Q: What does DFT-r2SCAN give for HfIrPtZn [I-4m2]?
A: The absorption of a small sphere in water (400 to 700 nm) is 13 μm²/μm³ and the absorption of a small sphere in water (700 to 1350 nm) is 3.2 μm²/μm³.